Computed values

defect chalcopyrite Al₂HgSe₄ [I4̄, tetragonal], +3% biaxial (110) strain at constant perpendicular cell length; PBEsol; computed band gap: 1.29 eV
B₂Nb₂SO₇ [Cm, monoclinic], -1% (010) biaxial strain; revTPSS; computed smallest valence-to-conduction band gap at the same k-point: 1.264 eV
β′-ZnAu; WC; near-Fermi-level density of states (DOS, window half-width ≈ 0.2 eV): 0.231 states/eV per atom; mean Fermi velocity ⟨vF⟩: 14.98 10⁵ m/s
MgCuH3F [Amm2]; PET-MAD-S 1.6 (machine-learned potential); B0: 48 GPa